The reaction O-H* + SiH3(nBu) → O-SiH2(nBu)* + H2 (SiH3(nBu) = butylsilane) on methylated amorphous SiO2 with 2.8 Si-CH3/nm² and 1.4 OH/nm² (model of SiOCH) (A = 1.45 nm², P = 10 Pa) was studied in transition-state theory on r2SCAN+rVV10 (remark: this method missed its lab check on sticking probabilities; one patch of a glass that a learned potential made; the slab may have a lower form), where its log10 of the net rate per site in s⁻¹, ignoring competing reactions (150 °C) equals -12.9, its log10 of the net rate per site in s⁻¹, ignoring competing reactions (250 °C) equals -10.7, its log10 of the net rate per site in s⁻¹, ignoring competing reactions (350 °C) equals -9.3 and its log10 of the net rate per site in s⁻¹, ignoring competing reactions (450 °C) equals -8.2. The reaction RuO2(μ-O)2* + H2 → RuHO(OH)(μ-O)2* on amorphous Si3N4 with 4.3 NH2 and 4.3 NH per nm², carrying the product of RuO4 → RuO4* (with new covalent bonds) (A = 1.16 nm², P = 10 Pa) was studied in transition-state theory on rev-vdW-DF2//r2SCAN+rVV10 (remark: not checked against measurements; a spin crossing wasn't calculated; its edge-sharing tetrahedra may be unusually reactive; its electronic state is in doubt; one patch of a glass that a learned potential made; the precursor's own reaction is doubtful; the product can fall back, so it assumes a further step that takes 1 s; the slab has a lower form; with estimated vibrations), where its log10 of the net rate per site in s⁻¹, ignoring competing reactions (150 °C) equals -10.1, its log10 of the net rate per site in s⁻¹, ignoring competing reactions (250 °C) equals -10.2, its log10 of the net rate per site in s⁻¹, ignoring competing reactions (350 °C) equals -10.3 and its log10 of the net rate per site in s⁻¹, ignoring competing reactions (450 °C) equals -10.4. The reaction [C4H11O3P]* + Ru(tmm)(CO)3 → [C4H11O3P]Ru(tmm)(CO)2* + CO (Ru(tmm)(CO)3 = tricarbonyl(trimethylenemethane)ruthenium) at a full inhibitor layer of butylphosphonic acid (bound by BuPO3H2 → PC4H10O3* + ½ H2; 5.7 per nm²) on clean Ru(0001) surface (A = 1.57 nm², P = 10 Pa) was studied in transition-state theory on optB88-vdW//r2SCAN+rVV10 (remark: not checked against measurements; from a constrained structure, not a true saddle; the final products' energy is unknown; the reference layer relaxed to a lower form; with estimated vibrations), where its log10 of the net rate per site in s⁻¹, ignoring competing reactions (150 °C) equals -72.9, its log10 of the net rate per site in s⁻¹, ignoring competing reactions (250 °C) equals -59.2 and its log10 of the net rate per site in s⁻¹, ignoring competing reactions (350 °C) equals -49.8. The reaction [C6H13S]* + Mo(CO)6 → [C6H13S]Mo(CO)5* + CO at a full inhibitor layer of hexanethiol (bound by HexSH + OH* → C6H13S* + H2O; 4.5 per nm²) on amorphous Al2O3 film surface with an areal OH density of 7.2/nm² (A = 1.11 nm², P = 10 Pa) was studied in transition-state theory on optB88-vdW//r2SCAN+rVV10 (remark: not checked against measurements; from a constrained structure, not a true saddle; one patch of a glass that a learned potential made; the slab has a lower form; with estimated vibrations), where its log10 of the net rate per site in s⁻¹, ignoring competing reactions (150 °C) equals -28.8, its log10 of the net rate per site in s⁻¹, ignoring competing reactions (250 °C) equals -23.3 and its log10 of the net rate per site in s⁻¹, ignoring competing reactions (350 °C) equals -19.6. The reaction Hf(NMe2)4 → C8H23HfN4* + H* (by C-H scission; Hf(NMe2)4 = tetrakis(dimethylamido)hafnium) at a full inhibitor layer of 1,3-dimethylimidazol-2-ylidene (bound by IMe → C5H7N2* + ½ H2; 3.4 per nm²), less one molecule per cell, on clean W(110) surface (A = 1.48 nm², P = 10 Pa) was studied in transition-state theory on r2SCAN+rVV10 (remark: not checked against measurements; assumes that the H is carried off; with estimated vibrations), where its log10 of the net rate per site in s⁻¹, ignoring competing reactions (150 °C) equals -1.2, its log10 of the net rate per site in s⁻¹, ignoring competing reactions (250 °C) equals -2.3 and its log10 of the net rate per site in s⁻¹, ignoring competing reactions (350 °C) equals -3.0. Within transition-state theory on optB88-vdW//r2SCAN+rVV10, the reaction Hf(NEtMe)4 → HfC12H32N4(H)* (in which the surface's O-H bond parts, with what it took from the surface in brackets; Hf(NEtMe)4 = tetrakis(ethylmethylamido)hafnium) at a full inhibitor layer of (dimethylamino)trimethylsilane (bound by SiMe3(NMe2) + H* → SiC3H9* + C2H7N; 2.5 per nm²), less one molecule per cell, on amorphous HfO2 film surface with an areal OH density of 6.7/nm² (A = 1.19 nm², P = 10 Pa) (remark: not checked against measurements; a product has no bond to the surface, and might desorb; crowded by its periodic images; one patch of a glass that a learned potential made; the product can fall back, so it assumes a further step that takes 1 s; with estimated vibrations) is found to have a log10 of the net rate per site in s⁻¹, ignoring competing reactions (150 °C) of -4.7, a log10 of the net rate per site in s⁻¹, ignoring competing reactions (250 °C) of -6.9 and a log10 of the net rate per site in s⁻¹, ignoring competing reactions (350 °C) of -9.0. Within transition-state theory on rev-vdW-DF2//r2SCAN+rVV10, the reaction HfCl4 → HfCl3* + Cl* at a full inhibitor layer of butanethiol (bound by BuSH → C4H9S* + ½ H2; 5.6 per nm²) on bare TiN(100) slab (A = 1.78 nm², P = 10 Pa) (remark: not checked against measurements; from a constrained structure, not a true saddle; other bonds change too; the inhibitors move aside, over an unknown barrier; the reference layer relaxed to a lower form; the top may be a constrained point on the way into the layer; with estimated vibrations) is found to have a log10 of the net rate per site in s⁻¹, ignoring competing reactions (150 °C) of -30.3, a log10 of the net rate per site in s⁻¹, ignoring competing reactions (250 °C) of -24.7 and a log10 of the net rate per site in s⁻¹, ignoring competing reactions (350 °C) of -21.6.